Calculated properties

Crystal & System & Functional & Remark & Fermi level above the amorphous HfO$_{2}$ VBM at which charge states +4 and +3 have equal formation energy [eV] \\
\hline
an O vacancy with added N near the interface of amorphous HfO2 on amorphous SiO2 (model 2) & 1.0 Å into the amorphous HfO2 from interface 1 & HSE & one site in one model; a metastable level; includes a wider rearrangement of the stack; an unsure charge correction; this method missed its lab check & 2.08 \\